Calculated properties

With DFT-r2SCAN, we obtain for tetragonal Ti$_{2}$W [I4/mmm] a density of states within about 0.2 eV of the Fermi energy of 1.592 states/eV per atom and a mean Fermi speed of 2.804 10⁵ m/s.
Calculations on LiCl2 [P-1] with r²SCAN50 yield a calculated E$_{g}$ (direct) of 7.425 eV.